Computed values

Q: What does r²SCAN+rVV10//rev-vdW-DF2 give for the reaction TaCpN* → Ta(Cp)* + N* on N-terminated ε-TaN(10-11) (remark: the same calculation in rev-vdW-DF2 missed its lab check; the saddle has no imaginary mode on a rigid slab)?
A: The activation barrier from the adsorbed reactant is 1.09 eV.

Q: What does rev-vdW-DF2 give for the step Al(N,N'-dimethylacetamidinate)(CH3)* → Al(CH3)* + N,N'-dimethylacetamidinate* on Al-terminated NiAl(100) (Me-amd: N,N'-dimethylacetamidinate) (remark: this method missed its lab check)?
A: The activation barrier from the adsorbed reactant is 0.70 eV.

Q: What does r²SCAN+rVV10//rev-vdW-DF2 give for the reaction MoH2Cp2* → MoH2(Cp)* + (Cp)* on Mo(321) precovered with 1.8 (Cp) per nm² (1.67 nm² cell) (remark: the same calculation in rev-vdW-DF2 missed its lab check on clean surfaces' barriers; an adsorbate's ring lies on the surface, and has nearly left its metal; an adsorbed state may be short-lived; it may split as it lands; the barrier may be far too high, as the path may not begin at the reactant's lowest pose)?
A: The activation barrier from the adsorbed reactant is 0.51 eV.

Q: What does optB88-vdW//rev-vdW-DF2 give for the reaction Al(CH3)2Cl* → Al(CH3)Cl* + CH3* on Al/Ir-terminated IrAl(110) precovered with 2.9 PF3 per nm² (1.02 nm² cell) (remark: the same calculation in rev-vdW-DF2 missed its lab check on clean surfaces' barriers; a bond is so stretched that an adsorbate may be little more than its pieces; it may split as it lands; the saddle has no imaginary mode on a rigid slab)?
A: The activation barrier from the adsorbed reactant is 0.26 eV.

Task: estimate the r²SCAN+rVV10//rev-vdW-DF2 result for H transfer from adsorbed CH3N(CH3)CHC(CH2)O to the Ni/Si-terminated NiSi(010) surface (unit cell with b < a < c) to give CH3N(CH2)CHC(CH2)O* and H* (remark: the same calculation in rev-vdW-DF2 missed its lab check).
Answer: activation barrier from the adsorbed reactant 1.34 eV

Task: estimate the RPBE//rev-vdW-DF2 result for dissociative loss of I from Al(N(CH3)2)3I* to Al(N(CH3)2)3* + I* on Al-terminated ZrAl3(110) of D0₂₃ type.
Answer: activation barrier from the adsorbed reactant 0.64 eV

Task: estimate the optB88-vdW//rev-vdW-DF2 result for H2O2 decomposition (H2O2* → 2 OH*) on Rh(111) predosed with 1.9 EtCp per nm² (1.57 nm² cell) (remark: the same calculation in rev-vdW-DF2 missed its lab check on clean surfaces' barriers; the top lies below the separated reactants or products).
Answer: activation barrier from the adsorbed reactant -0.04 eV and reverse activation barrier from the separately adsorbed products 2.83 eV

Task: estimate the rev-vdW-DF2 result for the reaction Ru(EtCp)2* → Ru(EtCp)* + (EtCp)* on Al-terminated RuAl(100) precovered with 1.2 (EtCp) per nm² (1.61 nm² cell) (remark: this method missed its lab check on clean surfaces' barriers; the barrier may be too high, as the path starts above the reactants' lowest state; the layer rearranges into a higher form than its reference, and a lower one may exist; the search may have missed a lower arrangement of the layer; the saddle is mainly another motion than the bond's breaking).
Answer: activation barrier from the adsorbed reactant 2.56 eV and energy of the transition state relative to the gas-phase reactant 1.70 eV

Task: estimate the r²SCAN+rVV10//rev-vdW-DF2 result for breakdown of Ru(CH2CHCHCH2)(CO)3 already adsorbed on ruthenium (0001) into Ru(CO)3* and CH2CHCHCH2* (remark: the same calculation in rev-vdW-DF2 missed its lab check; a ligand is bound by another atom than usual).
Answer: activation barrier from the adsorbed reactant 0.38 eV

Task: estimate the r²SCAN+rVV10//rev-vdW-DF2 result for MoF(ads) → Mo(ads) + F(ads) on Mo3Si(110) (Si termination) with 5.9 F nm⁻² preadsorbed (1.35 nm² cell) (remark: the same calculation in rev-vdW-DF2 missed its lab check on clean surfaces' barriers; the layer rearranges into a higher form than its reference, and a lower one may exist; the barrier may be too high, as the path starts above the reactants' lowest state).
Answer: activation barrier from the adsorbed reactant 1.03 eV

Q: What does optB88-vdW//rev-vdW-DF2 give for CoCl2* → CoCl* + Cl* on Co/Si-terminated CoSi(100) with 3.4 preadsorbed N(CH3)2 per nm² (1.17 nm² cell) (remark: the same calculation in rev-vdW-DF2 missed its lab check on clean surfaces' barriers)?
A: The activation barrier from the adsorbed reactant is 0.37 eV, the reverse activation barrier from the separately adsorbed products is 1.05 eV, the energy of the transition state relative to the gas-phase reactant is -2.91 eV and the energy of the transition state less that on the clean surface, both relative to the gas is 0.31 eV.

Task: estimate the optB88-vdW//rev-vdW-DF2 result for the reaction CH3C(CH2)N* → CH3CN* + CH2* on Si-terminated CoSi2(111) precovered with 2.7 Co per nm² (1.12 nm² cell) (remark: the same calculation in rev-vdW-DF2 missed its lab check on clean surfaces' barriers).
Answer: activation barrier from the adsorbed reactant 1.33 eV, reverse activation barrier from the separately adsorbed products 0.71 eV and energy of the transition state less that on the clean surface, both relative to the gas -0.19 eV

Task: estimate the rev-vdW-DF2 result for scission of surface-bound CHCHCC into surface-bound CHCC and CH on the Si/Ti termination of Ti5Si3(0001) (remark: this method missed its lab check; the program warned about an electronic state; a much lower path may exist).
Answer: activation barrier from the adsorbed reactant 1.56 eV

Task: estimate the optB88-vdW//rev-vdW-DF2 result for the reaction AlH(iPr-amd)* → Al(iPr-amd)* + H* on Al-terminated Ni2Al3(10-11) (iPr-amd: N,N'-diisopropylacetamidinate) (remark: the same calculation in rev-vdW-DF2 missed its lab check).
Answer: activation barrier from the adsorbed reactant 0.86 eV

Q: What does r²SCAN+rVV10//rev-vdW-DF2 give for SiI2OCH(CH3)2* → SiIOCH(CH3)2* + I* on C49 TiSi2(021) (Si-terminated, a < c < b setting) (remark: the same calculation in rev-vdW-DF2 missed its lab check; the saddle is mainly another motion than the bond's breaking)?
A: The activation barrier from the adsorbed reactant is 0.15 eV.

Q: What does optB88-vdW//rev-vdW-DF2 give for the reaction Ti(N(CH3)2)2Cl2* → Ti(CH3NCH2)(N(CH3)2)Cl2* + H* on Al-terminated γ-TiAl(110) precovered with 17.5 Al per nm² (1.37 nm² cell) (remark: the same calculation in rev-vdW-DF2 missed its lab check on clean surfaces' barriers; the barrier may be too high, as the path starts above the reactants' lowest state; the barrier may be too low, as DFT didn't follow the whole path)?
A: The activation barrier from the adsorbed reactant is 0.82 eV, the energy of the transition state relative to the gas-phase reactant is -0.82 eV and the energy of the transition state less that on the clean surface, both relative to the gas is 0.16 eV.

Q: What does optB88-vdW//rev-vdW-DF2 give for the splitting of surface-bound AlCl3 into surface-bound AlCl2 and Cl on the Al/Sc-terminated (111) face of Al3Sc already carrying 5.2 adsorbed iodine atoms per square nanometer (1.16 nm² cell) (remark: the same calculation in rev-vdW-DF2 missed its lab check on clean surfaces' barriers; the saddle has no imaginary mode on a rigid slab; the layer rearranges into a higher form than its reference, and a lower one may exist)?
A: The activation barrier from the adsorbed reactant is 0.43 eV.

Task: estimate the RPBE//rev-vdW-DF2 result for the splitting of surface-bound CHCCHCC into surface-bound CCCHCC and H on the Al/Co-terminated (110) face of CoAl already carrying 4.4 adsorbed oxygen atoms per square nanometer (0.91 nm² cell) (remark: the layer rearranges into a lower form than its reference; counts from the reactant's rearranged layer).
Answer: activation barrier from the adsorbed reactant 0.84 eV and reverse activation barrier from the separately adsorbed products 0.96 eV

Q: What does RPBE//rev-vdW-DF2 give for Si3H8(a) → SiH3SiH2(a) + SiH3(a) on Si-terminated NbSi2(10-12) with 3.9 adsorbed N(CH3)2 per nm² (1.53 nm² cell) (remark: an adsorbed state may be short-lived; it may split as it lands; the surface itself rearranges; the layer rearranges into a higher form than its reference, and a lower one may exist; only an estimate, as no saddle converged; the reactant is unbound in this method, so this means little)?
A: The activation barrier from the adsorbed reactant is 1.97 eV.

Task: estimate the optB88-vdW//rev-vdW-DF2 result for the reaction Ir(hfac)(CO)2* → Ir(hfac)(CO)* + CO* on Ir(111) precovered with 7.4 Si per nm² (1.61 nm² cell, hfac: hexafluoroacetylacetonate) (remark: the same calculation in rev-vdW-DF2 missed its lab check on clean surfaces' barriers; the surface itself rearranges; the barrier may be too high, as the path starts above the reactants' lowest state).
Answer: activation barrier from the adsorbed reactant 1.83 eV

Task: estimate the r²SCAN+rVV10//rev-vdW-DF2 result for dissociation of adsorbed SiCl4 into SiCl3* and Cl* on the Ru/Si-terminated (110) surface of CsCl-type RuSi at a Cl precoverage of 6.2 nm⁻² (0.97 nm² cell) (remark: the same calculation in rev-vdW-DF2 missed its lab check on clean surfaces' barriers; the search may have missed a lower arrangement of the layer; DFT didn't follow the whole path).
Answer: activation barrier from the adsorbed reactant 1.88 eV and energy of the transition state relative to the gas-phase reactant 1.50 eV

Q: What does optB88-vdW//rev-vdW-DF2 give for the reaction Hf(cyclo[CCHCHCHCH])Cp(NH)Cl* → Hf(cyclo[CCHCHCHCH])(NH)Cl* + (Cp)* on Hf/N-terminated HfN(100) (remark: the same calculation in rev-vdW-DF2 missed its lab check)?
A: The activation barrier from the adsorbed reactant is 1.47 eV.

Task: estimate the r²SCAN+rVV10//rev-vdW-DF2 result for the reaction Al(Me-amd)(C2H5)2* → Al(Me-amd)(C2H5)* + C2H5* on Al/Cu-terminated θ-CuAl2(101) (Me-amd: N,N'-dimethylacetamidinate) (remark: the same calculation in rev-vdW-DF2 missed its lab check).
Answer: activation barrier from the adsorbed reactant 0.19 eV and energy of the transition state relative to the gas-phase reactant -1.51 eV

Q: What does r²SCAN+rVV10//rev-vdW-DF2 give for the reaction cyclo[C(CF3)CHC(CF3)OSiO]* → SiOC(CF3)(CHC(CF3)(O))* on Cu(111) (remark: the same calculation in rev-vdW-DF2 missed its lab check; only an estimate, as no saddle converged)?
A: The activation barrier from the adsorbed reactant is 0.80 eV.

Task: estimate the optB88-vdW//rev-vdW-DF2 result for the reaction Mo((CH3)3CN)2* → Mo((CH3)3CN)* + (CH3)3CN* on Mo/N-terminated β-Mo2N(001) (remark: the same calculation in rev-vdW-DF2 missed its lab check; the program warned about an electronic state).
Answer: activation barrier from the adsorbed reactant 1.71 eV

Task: estimate the r²SCAN+rVV10//rev-vdW-DF2 result for SiH2I2* ⟶ SiHI2* + H* on a 19.1 nm⁻² Ir-precovered, Si-terminated IrSi(011) surface (b < a < c) (1.57 nm² cell) (remark: the same calculation in rev-vdW-DF2 missed its lab check on clean surfaces' barriers; it may split as it lands; the saddle has no imaginary mode on a rigid slab; the surface itself rearranges).
Answer: activation barrier from the adsorbed reactant 0.29 eV

Q: What does rev-vdW-DF2 give for the reaction hfac* → CF3C(O)CC(CF3)O* + H* on Al/Cu-terminated η2-CuAl(001) (axes b < c < a) (hfac: hexafluoroacetylacetonate) (remark: this method missed its lab check; a much lower path may exist)?
A: The activation barrier from the adsorbed reactant is 1.77 eV.

Task: estimate the rev-vdW-DF2 result for the reaction Ni(tmeda)* → Ni* + tmeda* on Si-terminated NiSi2(111) precovered with 5.2 Cl per nm² (1.15 nm² cell, tmeda: tetramethylethylenediamine) (remark: this method missed its lab check on clean surfaces' barriers).
Answer: activation barrier from the adsorbed reactant 0.83 eV, reverse activation barrier from the separately adsorbed products 0.71 eV and energy of the transition state less that on the clean surface, both relative to the gas 0.21 eV

Task: estimate the optB88-vdW//rev-vdW-DF2 result for the reaction MoH2(Cp)* → MoH2* + (Cp)* on Si-terminated Mo5Si3(110) (remark: the same calculation in rev-vdW-DF2 missed its lab check; the saddle has no imaginary mode on a rigid slab; the barrier may be far too high, as the path may not begin at the reactant's lowest pose).
Answer: activation barrier from the adsorbed reactant 2.38 eV

Task: estimate the rev-vdW-DF2 result for AlH2(C5H5)(ads) → AlH(C5H5)(ads) + H(ads) on RhAl(110) with mixed Al/Rh termination (remark: this method missed its lab check; an adsorbate's ring lies on the surface, and has nearly left its metal).
Answer: activation barrier from the adsorbed reactant 0.05 eV